r²SCAN gives intermetallic PdNiAuIn in Pmmm, orthorhombic ((001) plane strained biaxially by -3%, remaining dimensions unchanged) a lowest optical phonon at the zone centre (negative if imaginary) of 99.46 cm⁻¹. PBEsol gives Rb3KI4 (rubidium potassium iodide) in Cmmm, orthorhombic ((001) plane strained biaxially by -3%) a lowest optical phonon at the zone centre (negative if imaginary) of 17.26 cm⁻¹, a mean electronic relative permittivity of 2.948 and a long-wavelength refractive index (mean over directions) of 1.717. PBEsol gives Cs2SnCl2I2 in I4/mmm, tetragonal ((100) plane strained biaxially by -0.8%) a lowest optical phonon at the zone centre (negative if imaginary) of 25.14 cm⁻¹. r²SCAN gives Ge2Sn2S3Se in R3m (+2.25% shear strain between [1-100] and [0001]) (remark: doubtful: it relaxed to a cell whose proportions differ from the given one's by over 8%) a lowest optical phonon at the zone centre (negative if imaginary) of 37.51 cm⁻¹. PET-OMAD-S (machine-learned potential) predicts that ZrGeO4 in Cmmm, orthorhombic has a lowest optical phonon at the zone centre (negative if imaginary) of 109.6 cm⁻¹. HSE03 gives Nb6RuAu in Pm-3 a lowest optical phonon at the zone centre (negative if imaginary) of 101.8 cm⁻¹. r²SCAN predicts that IrPtAl2 in P4/mmm has a lowest optical phonon at the zone centre (negative if imaginary) of 69.50 cm⁻¹. HSE06 predicts that Ti3WPd2 in Cmmm (at 1.5 GPa) has a lowest optical phonon at the zone centre (negative if imaginary) of 86.42 cm⁻¹. PBEsol gives Pb2VO4 (lead vanadium oxide) in I4/mmm, tetragonal a lowest optical phonon at the zone centre (negative if imaginary) of -44.77 cm⁻¹. r²SCAN gives Cd3ZnSe4 in I-42m a lowest optical phonon at the zone centre (negative if imaginary) of 46.64 cm⁻¹. SevenNet-0 (machine-learned potential) gives CaPb2F6 in Immm a lowest optical phonon at the zone centre (negative if imaginary) of 54.54 cm⁻¹. PBEsol predicts that Mg7S2Se3Te2 in R3m, rhombohedral ((0001) plane strained biaxially by +1%) has a lowest optical phonon at the zone centre (negative if imaginary) of 23.01 cm⁻¹, a mean electronic relative permittivity of 4.941 and a long-wavelength refractive index (mean over directions) of 2.223.